Simulation summary

When PtTeSe (P2_1/m) is calculated with r2SCAN+D4, the shear modulus G is 29 GPa and the E is 71 GPa.

We ran r2SCAN on TaNi5Cu2 (I4/mmm) and found that its density is 10.89 g/cc, its energy relative to the most stable decomposition products is 22 meV/atom, its E_coh is 5.02 eV/atom and its electronic DOS g(E_F) is 0.49 per eV per atom.